DFT results

| compound | space group | system | theory | result |
|---|---|---|---|---|
| MoAg₆ | Fm3̄m | -1% uniaxial strain along [111] | PBE | mean density of states in a window of roughly ±0.2 eV centred on E_F 0.462 states/eV per atom; spin polarization near the Fermi level -3.70 %; highest spin moment of any atom 3.067 μB |
| WReO₆ | P4/mmm | - | r2SCAN | mean density of states in a window of roughly ±0.2 eV centred on E_F 0.163 states/eV per atom |